PBEsol + Kubo-Greenwood predicts that anti-site disordering in Al5W in #182 (direction-averaged, atomic motion neglected, long-range order 0.74, ordered limit 1, random limit 0) (remark: not checked against measurements) has a residual electrical resistivity of 175 μΩ·cm.
one-shot HSE06 on r2SCAN+rVV10 orbitals and geometries gives a vacuum-separated ZrO2 (001) slab containing 8 cation planes and constructed from the tetragonal structure (space group P42/nmc) (indices based on a 3.6 × 3.6 × 5.2 Å unit cell, bare surfaces) (remark: not checked against measurements) a surface energy γ (mean of both faces) of 1.27 J/m^2, a total energy relative to the bulk m-phase (P21/c) of 352.8 meV per cation and a ΔE_bulk of the parent phase relative to the m-phase (P21/c) of 96.6 meV per cation.